Calculated properties

We ran ωB97M-V/SMD//B3LYP-D4 on the wet-etch step in which HBr in water breaks the Ga-As bond of the GaAs cluster model GaCl₂(H₂O)-AsH₂ (3 further explicit waters, etchant at 1 mol/L, its parts already together, a path on which the metal first binds the new group) (remark: this method missed its lab check; includes the metal's uptake of water; the metal may hold too few waters) and found that its electronic energy of the first transition state relative to the separated reactants (Ga-Br forms, Ga-O breaks and H transfer) is -7.3 kJ/mol, its relative electronic energy of IM1 with the bond uncleaved and a new non-water group on the metal center (separated reactants as zero) is -61.2 kJ mol⁻¹ and its relative electronic energy of TS2 (H transfer, separated reactants as zero) is -6.9 kJ mol⁻¹.
When hydrolysis of the Si–Ge bond in the SiGe cluster model Si(GeH₃)(OH)₂-GeH₃ by H2O in aqueous solution (3 further explicit waters, in pure water, associative path) is calculated with ωB97M-V/SMD//B3LYP-D4 (remark: this method missed its lab check), the electronic energy of the Si–O bond-forming first transition state with respect to the separated reactants is 2.3 kJ mol⁻¹, the electronic energy change from the separated reactants to the first intermediate (adduct) is 0.4 kJ mol⁻¹, the electronic energy of TS2 (Si-Ge bond cleavage and H transfer) relative to the separated reactants is 32.9 kJ mol⁻¹, the electronic energy of IM2 (bond cleaved, new group attached to the centre) with respect to the isolated reactants is -1.5 kJ mol⁻¹ and the electronic energy of the hydrogen-transfer transition state (TS3) referenced to the infinitely separated reactants is 9.7 kJ mol⁻¹.
When HF₂⁻-induced splitting of SiH₂(OH)-Ge(SiH₃)₃ (SiGe model cluster) at its Si–Ge bond under aqueous conditions (3 further explicit waters, etchant at 1 mol/L, associative path) is calculated with ωB97M-V/SMD//B3LYP-D4 (remark: this method missed its lab check; no saddle was found, so a constrained structure stands in for it), the electronic energy of the Si–F bond-forming first transition state with respect to the separated reactants is -33.8 kJ mol⁻¹.
We ran ωB97M-V/SMD//B3LYP-D4 on aqueous etching of the Hf-O bond in a Hf(OH)₃-OY(OH)₂(H₂O) cluster modelling doped or mixed HfO₂ by HF assisted by H₃O⁺ (3 further explicit waters, etchant at 1 mol/L, its parts already together, a path on which the metal first binds the new group) (remark: this method missed its lab check; includes the metal's uptake of water; the metal may hold too few waters; forms with a further bridge, which can be much lower, were left out) and found that its electronic energy of the Hf–F bond-forming first transition state with respect to the separated reactants is -272.9 kJ mol⁻¹ and its relative electronic energy of TS2 (H transfer, separated reactants as zero) is -266.0 kJ mol⁻¹.
When the reaction of the F⁻ anion with Ge(SiH₃)₃–OH (model compound for SiGe) that cleaves the Ge–O linkage in water (3 further explicit waters, etchant at 1 mol/L, associative path) is calculated with ωB97M-V/SMD//B3LYP-D4 (remark: this method missed its lab check; no saddle was found, so a constrained structure stands in for it), the electronic energy of the Ge–F bond-forming first transition state with respect to the separated reactants is -7.3 kJ mol⁻¹.
When the aqueous cleavage of the Al-O bond of Al(OH)2(H2O)-OAl(OH)2(H2O) (a cluster model of Al2O3) by HCl (3 further explicit waters, etchant at 1 mol/L, its parts already together, a path on which the metal first binds the new group) is calculated with ωB97M-V/SMD//B3LYP-D4 (remark: this method missed its lab check; includes the metal's uptake of water; the metal may hold too few waters; forms with a further bridge, which can be much lower, were left out), the electronic energy of the first transition structure (Al–Cl formation accompanied by H transfer) measured from the reactants at infinite separation is -108.4 kJ mol⁻¹ and the electronic energy of the exit-channel complex relative to the separated-reactant asymptote is -101.5 kJ mol⁻¹.
We ran ωB97M-V/SMD//B3LYP-D4 on the wet-etch step in which HF in water breaks the In-O bond of the In₂O₃ cluster model In(OH)₂(H₂O)-OIn(OH)₂(H₂O) (3 further explicit waters, etchant at 1 mol/L, a path on which the metal first binds the new group) (remark: this method missed its lab check; includes the metal's uptake of water; the metal may hold too few waters; forms with a further bridge, which can be much lower, were left out) and found that its electronic energy of the In–F bond-forming first transition state with respect to the separated reactants is -117.1 kJ mol⁻¹ and its ΔE(TS2, In–O cleavage) relative to separated reactants is -116.3 kJ mol⁻¹.
We ran ωB97M-V/SMD//B3LYP-D4 on the oxidation of the Si–H bond in SiF₃-H by ClO⁻ in water (3 further explicit waters, etchant at 1 mol/L, multistep oxidation) (remark: this method missed its lab check; no saddle was found, so a constrained structure stands in for it) and found that its electronic energy of the Si–O bond-forming first transition state with respect to the separated reactants is -18.4 kJ mol⁻¹.
We ran ωB97M-V/SMD//B3LYP-D4 on the aqueous cleavage of the Ge-N bond of GeF3-NHGe(OH)3 (a cluster model of the oxidised surface of a nitride of Ge) by OH⁻ (3 further explicit waters, etchant at 1 mol/L, associative path) (remark: this method missed its lab check; no saddle was found, so a constrained structure stands in for it) and found that its electronic energy of the Ge–O bond-forming first transition state with respect to the separated reactants is -81.7 kJ mol⁻¹.